Relaxed structures from a DFT study of the reaction O-H* + ZnEt2 → O-ZnEt* + C2H6 (first ligand exchange) on hydroxylated β-Ga2O3(010), with 5.8 terminal OH and 5.8 bridging OH per nm²

They can include metastable forms, forms that only their symmetry keeps from distorting, and reference structures, such as a clean host or a free molecule. Many lattices were held, and may come from another functional. Learned potentials proposed many of the starting structures, and made any amorphous part.

A slab (4 C, 48 Ga, 42 H, 88 O and 1 Zn atoms), relaxed in r2SCAN+rVV10 with the first 64 atoms held:
183
Lattice="11.595 0 0 -2.9132 11.8541 0 0 0 30" pbc="T T F"
H 0.086 2.013 6
H 5.876 2.017 6.003
H 3.481 5.823 6.08
H 9.279 5.826 6.08
H 0.776 6.104 6.14
H 6.575 6.106 6.142
H 3.143 9.469 6.338
H 8.938 9.467 6.337
O 2.661 6.245 6.365
O 8.458 6.245 6.366
O -0.102 5.953 6.536
O 5.697 5.956 6.537
O 2.764 10.25 6.752
O 8.56 10.249 6.75
O -0.211 1.915 6.909
O 5.583 1.913 6.912
H -0.789 7.461 7.335
H 5.008 7.463 7.335
H 4.661 0.448 7.402
H 10.461 0.448 7.402
H -1.98 11.414 7.382
H 3.818 11.414 7.382
H 4.384 3.201 7.571
H 10.173 3.206 7.567
Ga 0.117 4.928 8.009
Ga 5.914 4.929 8.009
Ga 2.827 6.977 7.999
Ga 8.624 6.977 8
O 1.466 0.061 8.066
O 7.263 0.061 8.067
O -1.32 7.886 8.054
O 4.477 7.888 8.054
O 1.3 11.826 8.139
O 7.098 11.827 8.137
O 1.547 3.789 8.156
O 7.344 3.789 8.156
O 4.306 3.982 8.152
O 10.102 3.982 8.155
O 1.374 8.075 8.207
O 7.172 8.075 8.207
Ga 1.709 9.922 8.244
Ga 7.506 9.922 8.243
Ga 1.116 1.959 8.26
Ga 6.912 1.959 8.261
Ga 2.921 4.041 9.534
Ga 8.717 4.042 9.535
Ga 4.236 1.048 9.645
Ga 10.034 1.049 9.644
O 2.686 2.036 9.598
O 8.483 2.036 9.598
O 0.06 5.902 9.586
O 5.857 5.903 9.587
O 2.857 5.961 9.554
O 8.654 5.961 9.555
Ga -0.029 7.827 9.558
Ga 5.768 7.827 9.558
O 0.17 9.835 9.603
O 5.967 9.835 9.604
Ga -1.381 10.825 9.586
Ga 4.416 10.825 9.586
O 2.834 9.941 9.747
O 8.632 9.941 9.747
O 0.026 1.931 9.768
O 5.823 1.93 9.769
O -1.292 7.891 11.048
O 1.546 3.85 11.145
O 7.341 3.853 11.139
O 4.151 3.973 11.064
O 9.946 3.973 11.06
Ga -0.035 4.837 11.077
Ga 5.76 4.849 11.089
Ga 2.9 7.001 11.076
Ga 8.699 7.002 11.081
O 4.51 7.884 11.052
O 1.327 8.01 11.143
O 7.126 8.01 11.148
O 4.279 0.046 11.193
O 10.073 0.05 11.196
Ga 1.326 1.874 11.228
Ga 7.121 1.876 11.223
Ga 1.55 9.987 11.216
Ga 7.351 9.992 11.22
O -1.402 11.817 11.162
O 4.392 11.819 11.16
Ga 2.988 4.038 12.594
Ga 8.777 4.048 12.582
O 0.045 5.9 12.585
O 5.829 5.889 12.616
O 2.823 5.96 12.601
O 8.611 5.967 12.608
Ga -0.128 7.82 12.582
Ga 5.686 7.817 12.582
Ga 4.348 1.063 12.738
Ga 10.151 1.065 12.745
O 2.768 2.056 12.667
O 8.566 2.058 12.669
O 0.098 9.807 12.657
O 5.902 9.805 12.657
Ga -1.476 10.814 12.721
Ga 4.324 10.803 12.711
O 0.172 1.93 12.761
O 5.956 1.95 12.756
O 2.713 9.923 12.752
O 8.508 9.937 12.758
O 10.078 3.996 14.032
O -1.412 7.859 14.044
O 4.4 7.889 14.04
O 4.262 3.974 14.078
Ga 5.854 4.846 14.137
Ga 0.068 4.893 14.112
Ga 2.812 6.998 14.123
Ga 7.217 1.899 14.246
O 1.625 3.904 14.205
O 7.441 3.91 14.179
Ga 8.597 6.964 14.161
O 1.236 7.954 14.16
O 7.048 7.971 14.186
Ga 1.443 9.959 14.239
O 4.294 0.033 14.267
O 10.069 0.044 14.279
Ga 1.415 1.882 14.279
Ga 7.252 9.973 14.255
O -1.435 11.815 14.283
O 4.373 11.825 14.257
O 2.798 2.126 15.627
Ga 3.12 4.011 15.582
Ga 8.995 4.002 15.562
O 2.867 5.94 15.638
O 0.114 5.95 15.637
O 5.874 5.966 15.61
Ga -0.287 7.849 15.562
Ga 5.516 7.872 15.551
O 0.063 9.7 15.623
O 5.846 9.723 15.636
O 0.032 1.966 15.688
O 5.875 2.02 15.72
O 8.562 2.162 15.669
O 8.642 5.9 15.704
Ga 4.255 1.042 15.83
O 2.752 9.855 15.756
O 8.538 9.902 15.779
Ga -1.396 10.802 15.844
Ga 4.379 10.814 15.815
Ga 10.009 1.036 15.852
H -0.028 2.749 16.269
H -0.34 5.466 16.371
H 3.348 6.409 16.363
H 9.178 6.412 16.391
H 6.429 1.802 16.492
H 5.974 5.586 16.51
H 2.2 10.245 16.473
H 7.999 10.316 16.498
O 10.33 4.045 16.904
O -1.362 7.506 17.037
O 4.535 7.515 17.104
O 4.462 0.023 17.32
O 3.828 4.131 17.285
O 7.286 11.842 17.318
O 4.409 11.767 17.359
H -1.733 8.27 17.488
O -1.205 11.539 17.479
H 6.979 4.632 17.586
H 4.187 8.269 17.592
H 0.661 11.719 17.699
H 6.419 11.719 17.738
H 0.903 0.131 17.77
H 3.689 3.324 17.793
H 10.023 4.1 17.815
H 3.525 11.766 17.762
H 7.467 7.164 17.939
H 1.598 5.657 18.239
H 2.009 7.361 18.169
C 6.641 5.205 18.471
Zn 4.71 5.687 18.646
C 7.564 6.401 18.723
H 8.63 6.145 18.781
C 1.875 6.517 18.859
H 6.758 4.475 19.286
H 1.005 6.763 19.48
C 3.137 6.239 19.684
H 7.303 6.896 19.664
H 3.382 7.121 20.291
H 2.918 5.447 20.414

A slab (4 C, 48 Ga, 42 H, 88 O and 1 Zn atoms), relaxed in r2SCAN+rVV10 with the first 64 atoms held:
183
Lattice="11.595 0 0 -2.9132 11.8541 0 0 0 30" pbc="T T F"
H 0.086 2.013 6
H 5.876 2.017 6.003
H 3.481 5.823 6.08
H 9.279 5.826 6.08
H 0.776 6.104 6.14
H 6.575 6.106 6.142
H 3.143 9.469 6.338
H 8.938 9.467 6.337
O 2.661 6.245 6.365
O 8.458 6.245 6.366
O -0.102 5.953 6.536
O 5.697 5.956 6.537
O 2.764 10.25 6.752
O 8.56 10.249 6.75
O -0.211 1.915 6.909
O 5.583 1.913 6.912
H -0.789 7.461 7.335
H 5.008 7.463 7.335
H 4.661 0.448 7.402
H 10.461 0.448 7.402
H -1.98 11.414 7.382
H 3.818 11.414 7.382
H 4.384 3.201 7.571
H 10.173 3.206 7.567
Ga 0.117 4.928 8.009
Ga 5.914 4.929 8.009
Ga 2.827 6.977 7.999
Ga 8.624 6.977 8
O 1.466 0.061 8.066
O 7.263 0.061 8.067
O -1.32 7.886 8.054
O 4.477 7.888 8.054
O 1.3 11.826 8.139
O 7.098 11.827 8.137
O 1.547 3.789 8.156
O 7.344 3.789 8.156
O 4.306 3.982 8.152
O 10.102 3.982 8.155
O 1.374 8.075 8.207
O 7.172 8.075 8.207
Ga 1.709 9.922 8.244
Ga 7.506 9.922 8.243
Ga 1.116 1.959 8.26
Ga 6.912 1.959 8.261
Ga 2.921 4.041 9.534
Ga 8.717 4.042 9.535
Ga 4.236 1.048 9.645
Ga 10.034 1.049 9.644
O 2.686 2.036 9.598
O 8.483 2.036 9.598
O 0.06 5.902 9.586
O 5.857 5.903 9.587
O 2.857 5.961 9.554
O 8.654 5.961 9.555
Ga -0.029 7.827 9.558
Ga 5.768 7.827 9.558
O 0.17 9.835 9.603
O 5.967 9.835 9.604
Ga -1.381 10.825 9.586
Ga 4.416 10.825 9.586
O 2.834 9.941 9.747
O 8.632 9.941 9.747
O 0.026 1.931 9.768
O 5.823 1.93 9.769
O -1.293 7.89 11.047
O 4.504 7.892 11.05
O 1.548 3.849 11.147
O 7.342 3.847 11.137
O 4.153 3.969 11.058
O 9.948 3.968 11.058
Ga -0.035 4.836 11.077
Ga 5.763 4.845 11.087
Ga 2.9 7.001 11.078
Ga 8.696 7.003 11.081
O 1.326 8.01 11.145
O 7.126 8.014 11.142
O 4.276 0.045 11.194
O 10.075 0.05 11.195
Ga 1.326 1.876 11.231
Ga 7.124 1.872 11.223
Ga 1.549 9.987 11.215
Ga 7.351 9.992 11.22
O -1.399 11.82 11.161
O 4.391 11.816 11.161
Ga 3.002 4.04 12.589
Ga 8.778 4.042 12.58
O 0.047 5.899 12.585
O 5.833 5.898 12.595
O 2.824 5.962 12.606
O 8.618 5.961 12.604
Ga -0.132 7.819 12.581
Ga 5.68 7.818 12.579
Ga 4.348 1.058 12.741
Ga 10.155 1.058 12.748
O 8.569 2.048 12.669
O 2.772 2.057 12.676
O 0.094 9.808 12.661
O 5.899 9.807 12.657
Ga -1.476 10.822 12.724
Ga 4.321 10.805 12.714
O 0.175 1.927 12.768
O 5.962 1.93 12.759
O 2.706 9.929 12.753
O 8.509 9.949 12.758
O 10.084 3.991 14.03
O -1.417 7.858 14.043
O 4.387 7.907 14.046
O 4.286 3.98 14.055
Ga 0.073 4.889 14.11
Ga 2.812 7.002 14.128
O 7.061 7.976 14.149
Ga 7.218 1.893 14.247
O 1.636 3.906 14.21
O 7.446 3.906 14.167
Ga 5.873 4.898 14.152
Ga 8.594 6.956 14.156
O 1.229 7.95 14.164
Ga 1.436 9.957 14.24
O 4.287 0.033 14.276
O 10.068 0.035 14.283
Ga 1.425 1.894 14.289
Ga 7.245 9.962 14.253
O -1.426 11.827 14.287
O 4.373 11.81 14.272
Ga 8.976 4.003 15.543
Ga 5.547 7.793 15.533
Ga 3.169 4.026 15.558
O 0.102 5.944 15.639
O 5.883 5.95 15.612
Ga -0.298 7.845 15.558
O 0.056 9.697 15.629
O 5.844 9.663 15.648
O 0.041 1.964 15.699
O 5.885 2.011 15.738
O 2.82 2.159 15.658
O 8.561 2.157 15.666
O 2.84 5.944 15.66
O 8.648 5.905 15.709
Ga 4.262 1.04 15.837
Ga 10.01 1.036 15.849
O 2.745 9.831 15.753
O 8.541 9.9 15.774
Ga -1.398 10.805 15.84
Ga 4.387 10.765 15.813
H -0.043 2.758 16.264
H -0.369 5.455 16.361
H 3.335 6.387 16.387
H 9.191 6.408 16.392
H 6.45 1.759 16.491
H 2.201 10.21 16.478
H 7.998 10.29 16.5
O 10.307 4.039 16.899
O -1.347 7.504 17.058
O 4.016 4.241 17.227
O 4.638 7.38 17.183
O 4.465 0.032 17.336
O 7.272 11.851 17.323
O 4.414 11.722 17.36
Zn 5.673 5.465 17.49
H -1.71 8.272 17.511
O -1.203 11.568 17.466
H 0.93 0.222 17.721
H 0.66 11.732 17.705
H 6.397 11.743 17.732
H 4.041 3.444 17.766
H 9.981 4.09 17.803
H 7.552 8.017 17.799
H 4.505 8.077 17.833
H 3.527 11.734 17.756
H 6.623 9.395 18.391
H 7.333 3.895 18.539
C 7.277 8.575 18.702
C 6.974 4.894 18.836
H 7.845 5.56 18.77
H 9.08 9.8 18.813
H 6.7 7.894 19.332
C 8.51 9.095 19.428
H 9.176 8.277 19.718
C 6.464 4.838 20.279
H 8.234 9.632 20.339
H 5.607 4.165 20.38
H 6.133 5.822 20.626
H 7.229 4.491 20.983

A slab (4 C, 48 Ga, 42 H, 88 O and 1 Zn atoms), relaxed in r2SCAN+rVV10 with the first 64 atoms held:
183
Lattice="11.595 0 0 -2.9132 11.8541 0 0 0 30" pbc="T T F"
H 0.086 2.013 6
H 5.876 2.017 6.003
H 3.481 5.823 6.08
H 9.279 5.826 6.08
H 0.776 6.104 6.14
H 6.575 6.106 6.142
H 3.143 9.469 6.338
H 8.938 9.467 6.337
O 2.661 6.245 6.365
O 8.458 6.245 6.366
O -0.102 5.953 6.536
O 5.697 5.956 6.537
O 2.764 10.25 6.752
O 8.56 10.249 6.75
O -0.211 1.915 6.909
O 5.583 1.913 6.912
H -0.789 7.461 7.335
H 5.008 7.463 7.335
H 4.661 0.448 7.402
H 10.461 0.448 7.402
H -1.98 11.414 7.382
H 3.818 11.414 7.382
H 4.384 3.201 7.571
H 10.173 3.206 7.567
Ga 0.117 4.928 8.009
Ga 5.914 4.929 8.009
Ga 2.827 6.977 7.999
Ga 8.624 6.977 8
O 1.466 0.061 8.066
O 7.263 0.061 8.067
O -1.32 7.886 8.054
O 4.477 7.888 8.054
O 1.3 11.826 8.139
O 7.098 11.827 8.137
O 1.547 3.789 8.156
O 7.344 3.789 8.156
O 4.306 3.982 8.152
O 10.102 3.982 8.155
O 1.374 8.075 8.207
O 7.172 8.075 8.207
Ga 1.709 9.922 8.244
Ga 7.506 9.922 8.243
Ga 1.116 1.959 8.26
Ga 6.912 1.959 8.261
Ga 2.921 4.041 9.534
Ga 8.717 4.042 9.535
Ga 4.236 1.048 9.645
Ga 10.034 1.049 9.644
O 2.686 2.036 9.598
O 8.483 2.036 9.598
O 0.06 5.902 9.586
O 5.857 5.903 9.587
O 2.857 5.961 9.554
O 8.654 5.961 9.555
Ga -0.029 7.827 9.558
Ga 5.768 7.827 9.558
O 0.17 9.835 9.603
O 5.967 9.835 9.604
Ga -1.381 10.825 9.586
Ga 4.416 10.825 9.586
O 2.834 9.941 9.747
O 8.632 9.941 9.747
O 0.026 1.931 9.768
O 5.823 1.93 9.769
O -1.294 7.886 11.049
O 4.504 7.89 11.048
O 1.546 3.846 11.138
O 7.345 3.851 11.14
O 4.151 3.969 11.053
O 9.948 3.972 11.056
Ga -0.034 4.837 11.075
Ga 5.761 4.837 11.076
Ga 2.898 7.001 11.083
Ga 8.694 7 11.085
O 1.326 8.01 11.145
O 7.124 8.014 11.146
O 4.278 0.046 11.194
O 10.072 0.048 11.196
Ga 1.326 1.869 11.228
Ga 7.126 1.875 11.225
Ga 1.549 9.987 11.218
Ga 7.353 9.99 11.221
O -1.401 11.813 11.165
O 4.396 11.819 11.158
Ga 2.987 4.038 12.577
Ga 8.786 4.043 12.58
O 0.049 5.899 12.583
O 5.848 5.904 12.581
O 2.819 5.956 12.606
O 8.613 5.962 12.615
Ga -0.13 7.818 12.583
Ga 5.669 7.821 12.582
Ga 4.356 1.062 12.741
Ga 10.15 1.061 12.748
O 2.773 2.053 12.672
O 8.57 2.062 12.676
O 0.097 9.799 12.662
O 5.894 9.804 12.666
Ga -1.474 10.814 12.728
Ga 4.32 10.812 12.711
O 0.172 1.926 12.759
O 5.965 1.942 12.752
O 2.711 9.929 12.755
O 8.509 9.934 12.76
O 4.303 3.994 14.015
O 10.089 3.995 14.028
O -1.408 7.848 14.049
O 4.378 7.856 14.039
Ga 0.086 4.884 14.105
Ga 5.882 4.902 14.109
O 1.65 3.906 14.181
O 7.44 3.909 14.201
Ga 2.802 6.942 14.165
Ga 8.596 6.963 14.168
O 1.25 7.94 14.183
O 7.033 7.949 14.18
Ga 1.453 9.953 14.249
O 4.274 0.029 14.267
O 10.062 0.029 14.278
Ga 1.42 1.897 14.278
Ga 7.203 1.909 14.267
Ga 7.243 9.951 14.252
O -1.435 11.824 14.29
O 4.362 11.84 14.255
Ga 3.229 3.994 15.546
Ga 9.013 3.997 15.556
O 0.119 5.937 15.634
O 5.916 5.965 15.633
Ga -0.282 7.837 15.566
Ga 5.475 7.85 15.568
O 0.056 9.688 15.605
O 5.839 9.696 15.642
O 0.032 1.987 15.662
O 5.838 1.953 15.703
O 2.79 2.163 15.67
O 8.575 2.154 15.683
O 2.866 5.875 15.708
O 8.661 5.893 15.714
Ga 4.218 1.012 15.842
Ga 10.033 1.024 15.846
O 2.763 9.906 15.766
O 8.536 9.863 15.753
Ga -1.408 10.775 15.829
Ga 4.401 10.823 15.805
H 5.678 2.794 16.2
H -0.025 2.757 16.262
H -0.335 5.45 16.366
H 5.48 5.461 16.367
H 3.398 6.398 16.398
H 9.19 6.408 16.401
H 2.214 10.293 16.493
H 8.011 10.277 16.482
O 4.617 4.038 16.841
O 10.346 4.037 16.905
O 4.397 7.481 17.039
H 7.307 0.895 17.119
O -1.343 7.498 17.056
O 1.406 11.775 17.291
O 4.537 11.813 17.332
O 7.386 11.841 17.312
H 3.983 8.215 17.506
H -1.643 8.267 17.55
O -1.261 11.482 17.482
H 0.495 11.634 17.633
H 6.517 11.677 17.718
H 0.824 0.028 17.783
H 4.407 3.829 17.761
H 10.048 4.062 17.82
H 1.66 8.9 17.86
H 6.309 2.34 18.497
H 3.752 2.166 18.849
C 1.731 8.951 18.953
Zn 2.927 11.731 19.024
H 3.867 9.363 19.084
H 1.779 7.913 19.309
H 0.775 9.363 19.293
C 5.861 1.825 19.364
C 2.916 9.8 19.433
C 4.473 2.416 19.64
H 4.475 3.512 19.764
H 6.525 2.063 20.205
H 2.984 9.71 20.525
H 4.043 2.015 20.563

A slab (4 C, 48 Ga, 42 H, 88 O and 1 Zn atoms), relaxed in r2SCAN+rVV10 with the first 64 atoms held:
183
Lattice="11.595 0 0 -2.9132 11.8541 0 0 0 30" pbc="T T F"
H 0.086 2.013 6
H 5.876 2.017 6.003
H 3.481 5.823 6.08
H 9.279 5.826 6.08
H 0.776 6.104 6.14
H 6.575 6.106 6.142
H 3.143 9.469 6.338
H 8.938 9.467 6.337
O 2.661 6.245 6.365
O 8.458 6.245 6.366
O -0.102 5.953 6.536
O 5.697 5.956 6.537
O 2.764 10.25 6.752
O 8.56 10.249 6.75
O -0.211 1.915 6.909
O 5.583 1.913 6.912
H -0.789 7.461 7.335
H 5.008 7.463 7.335
H 4.661 0.448 7.402
H 10.461 0.448 7.402
H -1.98 11.414 7.382
H 3.818 11.414 7.382
H 4.384 3.201 7.571
H 10.173 3.206 7.567
Ga 0.117 4.928 8.009
Ga 5.914 4.929 8.009
Ga 2.827 6.977 7.999
Ga 8.624 6.977 8
O 1.466 0.061 8.066
O 7.263 0.061 8.067
O -1.32 7.886 8.054
O 4.477 7.888 8.054
O 1.3 11.826 8.139
O 7.098 11.827 8.137
O 1.547 3.789 8.156
O 7.344 3.789 8.156
O 4.306 3.982 8.152
O 10.102 3.982 8.155
O 1.374 8.075 8.207
O 7.172 8.075 8.207
Ga 1.709 9.922 8.244
Ga 7.506 9.922 8.243
Ga 1.116 1.959 8.26
Ga 6.912 1.959 8.261
Ga 2.921 4.041 9.534
Ga 8.717 4.042 9.535
Ga 4.236 1.048 9.645
Ga 10.034 1.049 9.644
O 2.686 2.036 9.598
O 8.483 2.036 9.598
O 0.06 5.902 9.586
O 5.857 5.903 9.587
O 2.857 5.961 9.554
O 8.654 5.961 9.555
Ga -0.029 7.827 9.558
Ga 5.768 7.827 9.558
O 0.17 9.835 9.603
O 5.967 9.835 9.604
Ga -1.381 10.825 9.586
Ga 4.416 10.825 9.586
O 2.834 9.941 9.747
O 8.632 9.941 9.747
O 0.026 1.931 9.768
O 5.823 1.93 9.769
O -1.293 7.886 11.05
O 4.505 7.891 11.048
O 1.545 3.848 11.137
O 7.346 3.851 11.14
O 4.151 3.971 11.052
O 9.949 3.973 11.057
Ga -0.034 4.84 11.078
Ga 5.762 4.837 11.075
Ga 2.899 7.004 11.08
Ga 8.696 6.999 11.086
O 1.326 8.013 11.146
O 7.126 8.013 11.146
O 4.277 0.047 11.196
O 10.073 0.047 11.195
Ga 1.327 1.869 11.227
Ga 7.126 1.873 11.221
Ga 1.55 9.989 11.221
Ga 7.354 9.989 11.221
O -1.401 11.813 11.165
O 4.398 11.817 11.159
Ga 2.984 4.041 12.574
Ga 8.787 4.043 12.581
O 0.045 5.902 12.588
O 5.851 5.904 12.578
O 2.818 5.961 12.604
O 8.617 5.962 12.616
Ga -0.129 7.821 12.584
Ga 5.672 7.821 12.58
Ga 4.355 1.062 12.747
Ga 10.153 1.058 12.746
O 5.965 1.939 12.744
O 2.772 2.055 12.672
O 8.572 2.058 12.673
O 0.098 9.802 12.667
O 5.897 9.802 12.666
Ga -1.473 10.816 12.729
Ga 4.323 10.809 12.712
O 0.172 1.928 12.757
O 2.71 9.931 12.76
O 8.511 9.933 12.76
O 4.296 4.001 14.01
O 10.086 3.991 14.033
O -1.407 7.855 14.05
O 4.384 7.858 14.039
Ga 0.078 4.888 14.112
Ga 5.884 4.893 14.102
O 1.644 3.913 14.177
O 7.445 3.906 14.193
Ga 2.804 6.951 14.16
Ga 8.602 6.96 14.171
O 1.25 7.946 14.188
O 7.041 7.95 14.183
O 4.269 0.032 14.279
O 10.064 0.027 14.276
Ga 1.417 1.901 14.276
Ga 7.21 1.902 14.253
Ga 1.453 9.959 14.255
Ga 7.251 9.951 14.256
O -1.435 11.827 14.289
O 4.364 11.833 14.257
Ga 3.215 4.003 15.537
O 5.828 1.976 15.648
Ga 9.006 3.989 15.562
O 0.11 5.94 15.643
O 5.927 5.956 15.623
Ga -0.284 7.847 15.566
Ga 5.492 7.844 15.563
O 0.067 9.699 15.626
O 5.845 9.693 15.643
O 0.03 1.992 15.662
O 8.57 2.142 15.683
O 2.782 2.172 15.661
O 2.86 5.886 15.704
O 8.665 5.889 15.713
Ga 4.219 1.034 15.847
Ga 10.037 1.023 15.843
O 2.762 9.914 15.782
O 8.548 9.876 15.763
Ga -1.397 10.795 15.839
Ga 4.407 10.822 15.811
H -0.047 2.771 16.249
H 5.701 2.801 16.172
H -0.341 5.461 16.381
H 5.484 5.459 16.357
H 3.407 6.401 16.389
H 9.193 6.399 16.402
H 2.228 10.305 16.512
H 8.02 10.298 16.486
O 4.595 4.047 16.834
O 10.33 4.028 16.915
O 4.421 7.462 17.032
H 7.401 0.896 17.106
O -1.346 7.509 17.056
O 4.557 11.809 17.338
O 7.391 11.839 17.309
O 4.399 0.054 17.366
H 4.033 8.197 17.521
H -1.692 8.282 17.512
O -1.224 11.531 17.476
H 0.588 11.734 17.719
H 6.52 11.664 17.707
H 0.864 0.081 17.776
H 4.41 3.88 17.764
H 10.018 3.932 17.822
H 6.508 2.788 18
H 2.479 9.27 18.388
H 8.72 1.984 18.914
C 6.564 2.373 19.015
H 4.138 9.433 19.007
Zn 5.964 0.484 19.11
C 3.079 9.393 19.299
C 8.003 2.548 19.525
H 8.33 3.6 19.532
H 5.895 3.003 19.619
H 2.948 8.472 19.884
C 2.679 10.661 20.054
H 1.61 10.617 20.301
H 8.121 2.18 20.549
H 3.197 10.682 21.021

A slab (4 C, 48 Ga, 42 H, 88 O and 1 Zn atoms), relaxed in r2SCAN+rVV10 with the first 64 atoms held:
183
Lattice="11.595 0 0 -2.9132 11.8541 0 0 0 30" pbc="T T F"
H 0.086 2.013 6
H 5.876 2.017 6.003
H 3.481 5.823 6.08
H 9.279 5.826 6.08
H 0.776 6.104 6.14
H 6.575 6.106 6.142
H 3.143 9.469 6.338
H 8.938 9.467 6.337
O 2.661 6.245 6.365
O 8.458 6.245 6.366
O -0.102 5.953 6.536
O 5.697 5.956 6.537
O 2.764 10.25 6.752
O 8.56 10.249 6.75
O -0.211 1.915 6.909
O 5.583 1.913 6.912
H -0.789 7.461 7.335
H 5.008 7.463 7.335
H 4.661 0.448 7.402
H 10.461 0.448 7.402
H -1.98 11.414 7.382
H 3.818 11.414 7.382
H 4.384 3.201 7.571
H 10.173 3.206 7.567
Ga 0.117 4.928 8.009
Ga 5.914 4.929 8.009
Ga 2.827 6.977 7.999
Ga 8.624 6.977 8
O 1.466 0.061 8.066
O 7.263 0.061 8.067
O -1.32 7.886 8.054
O 4.477 7.888 8.054
O 1.3 11.826 8.139
O 7.098 11.827 8.137
O 1.547 3.789 8.156
O 7.344 3.789 8.156
O 4.306 3.982 8.152
O 10.102 3.982 8.155
O 1.374 8.075 8.207
O 7.172 8.075 8.207
Ga 1.709 9.922 8.244
Ga 7.506 9.922 8.243
Ga 1.116 1.959 8.26
Ga 6.912 1.959 8.261
Ga 2.921 4.041 9.534
Ga 8.717 4.042 9.535
Ga 4.236 1.048 9.645
Ga 10.034 1.049 9.644
O 2.686 2.036 9.598
O 8.483 2.036 9.598
O 0.06 5.902 9.586
O 5.857 5.903 9.587
O 2.857 5.961 9.554
O 8.654 5.961 9.555
Ga -0.029 7.827 9.558
Ga 5.768 7.827 9.558
O 0.17 9.835 9.603
O 5.967 9.835 9.604
Ga -1.381 10.825 9.586
Ga 4.416 10.825 9.586
O 2.834 9.941 9.747
O 8.632 9.941 9.747
O 0.026 1.931 9.768
O 5.823 1.93 9.769
O -1.294 7.891 11.042
O 4.502 7.89 11.049
O 7.344 3.846 11.138
O 1.546 3.851 11.141
O 4.15 3.976 11.058
O 9.95 3.968 11.053
Ga -0.036 4.838 11.08
Ga 5.764 4.839 11.079
Ga 2.897 7.004 11.081
Ga 8.694 7.01 11.072
O 1.326 8.017 11.141
O 7.121 8.013 11.148
O 10.073 0.046 11.195
O 4.273 0.052 11.198
Ga 1.325 1.872 11.231
Ga 7.128 1.868 11.224
Ga 1.549 9.996 11.217
Ga 7.351 9.99 11.22
O -1.402 11.815 11.168
O 4.398 11.811 11.163
Ga 8.787 4.032 12.576
Ga 2.98 4.051 12.58
O 0.051 5.907 12.585
O 5.848 5.904 12.588
O 2.822 5.972 12.612
O 8.606 5.952 12.584
Ga -0.122 7.823 12.568
Ga 5.662 7.82 12.585
Ga 4.35 1.075 12.745
O 8.579 2.05 12.67
O 2.767 2.07 12.679
O 0.094 9.805 12.668
O 5.897 9.795 12.672
O 8.51 9.93 12.749
Ga -1.48 10.821 12.739
Ga 4.324 10.808 12.723
Ga 10.156 1.05 12.752
O 0.168 1.934 12.76
O 5.972 1.93 12.751
O 2.712 9.928 12.75
O 4.281 4.014 14.024
O 10.089 4.031 14.026
O -1.42 7.831 14.021
Ga 0.077 4.929 14.132
Ga 5.88 4.884 14.111
Ga 8.589 6.934 14.13
O 4.39 7.868 14.059
O 1.634 3.941 14.202
O 7.443 3.901 14.18
Ga 2.807 6.967 14.168
O 1.234 7.937 14.171
O 7.044 7.945 14.203
Ga 1.459 9.966 14.242
O 4.272 0.041 14.272
O 10.099 0.006 14.282
Ga 1.404 1.923 14.285
Ga 7.214 1.884 14.267
Ga 7.257 9.94 14.258
O -1.44 11.844 14.296
O 4.376 11.815 14.277
Ga 8.999 3.973 15.545
Ga -0.308 7.877 15.524
O 5.811 2.003 15.629
O 8.604 2.136 15.625
Ga 3.215 4.012 15.559
O 5.896 5.949 15.628
Ga 5.498 7.856 15.584
O 0.086 9.707 15.624
O 0.012 2.018 15.666
O 2.774 2.179 15.662
O 2.844 5.91 15.723
O 8.619 5.868 15.676
O 0.068 5.986 15.689
O 5.869 9.715 15.662
O 8.629 9.848 15.68
O 2.764 9.853 15.733
Ga 4.214 1.046 15.839
Ga 10.037 1.005 15.843
Ga 4.394 10.807 15.847
Ga -1.366 10.83 15.853
H -0.083 2.813 16.229
H 8.781 9.017 16.181
H 5.801 2.741 16.268
H -0.412 5.483 16.398
H 5.454 5.459 16.367
H 3.366 6.417 16.417
H 9.078 6.374 16.393
H 2.22 10.204 16.473
O 4.544 4.055 16.903
O 10.301 4.087 16.914
O -1.641 7.788 16.88
O 4.452 7.498 17.071
H 7.316 10.953 17.158
O 4.431 0.02 17.313
O 10.243 0.046 17.367
O 4.344 11.708 17.41
O -1.224 11.561 17.489
H 6.338 0.094 17.625
H 7.483 2.648 17.697
H 4.301 8.203 17.711
H 0.648 11.752 17.738
H 0.842 0.091 17.76
H 9.996 3.834 17.797
H 4.268 4.056 17.825
H -1.402 8.07 17.769
H 6.338 9.513 18.611
C 7.544 2.843 18.773
H 7.604 3.934 18.923
H 9.673 2.433 19.022
Zn 8.739 0.104 19.087
H 3.814 9.632 19.113
H 6.582 2.526 19.194
C 8.703 2.063 19.403
C 5.935 10.027 19.503
C 4.583 9.402 19.866
H 4.619 8.309 19.984
H 6.655 9.819 20.304
H 8.739 2.272 20.479
H 4.196 9.805 20.807
